First-principles data

Ag2ReICl5 [Imma, no. 74] / r2SCAN+rVV10 / magnetic moment per atom 0.00 μB/atom
NiMn2TaO6 [P1, no. 1] / r2SCAN meta-GGA (remark: the magnetic order is undecided) / largest local moment 3.97 μ_B / saturation magnetic polarisation Js 0.00 T / E(lowest non-FM order) − E(FM) -48 meV per magnetic atom
CaAlN [P4/nmm, no. 129] / r2SCAN meta-GGA / E_form -0.94 eV/atom
RbBa2Nb3O10 [P1] / HSE06 hybrid DFT / computed band gap 3.33 eV
Ca3MoO6 [R-3, no. 148] / HSE06 hybrid DFT / computed Eg^dir 4.02 eV
La5Mn4Si4H6 [I4/mmm, no. 139], transition: Néel / DFT (PBE) / energy of the spin-disordered state relative to the magnetically ordered state 71 meV per spin / local magnetic moment size in the magnetically disordered state relative to the ordered state 89 % / change in pressure from ordered to disordered local moments -1.2 GPa
Mg2ScRuO6 [P-1] / r2SCAN meta-GGA / density ρ 4.42 g/cm3 / formation energy ΔEcp relative to the most competing phases 55 meV atom⁻¹ / E_coh 5.57 eV/atom
stannite CuZn2InS4 [I-42m] / r2SCAN+rVV10 / atomic volume 20.1 Å³/atom
Nb2Tc [I4/mmm, no. 139] / r2SCAN meta-GGA / atomic volume 16.7 Å³/atom
RbPb3 [P63/mmc, no. 194] / r2SCAN meta-GGA / ratio of the DOS at EF to the average DOS on the fuller side 0.86 / average electronic DOS on the fuller side of EF 0.49 per eV per atom
Zn2SiS4 [P-42m] / r2SCANh / computed Eg^dir 3.77 eV / density ρ 3.38 g/cm3 / formation energy ΔEcp relative to the most competing phases 36 meV atom⁻¹
WOCl2 [P42/mnm, no. 136] / r2SCAN+U / density ρ 5.18 g/cm3 [measured: WOCl2 (monoclinic): density = 5.92 g/cm³]
Mn5P2Se2 [P63mc, no. 186] / r2SCAN+rVV10 / largest local moment 4.35 μ_B / saturation magnetic polarisation Js 0.00 T / E(lowest non-FM order) − E(FM) -240 meV per magnetic atom
NaSrAs [P-62m] / r2SCAN meta-GGA / magnetic moment per atom 0.00 μB/atom
LaCo3B2 [Cmcm] / r2SCAN meta-GGA / magnetic moment per atom 0.38 μB/atom
(PHF2)(HPOF2) [P-1, no. 2] / r2SCAN+rVV10 / density ρ 2.10 g/cm3 / formation energy ΔEcp relative to the most competing phases 122 meV atom⁻¹ / E_coh 3.81 eV/atom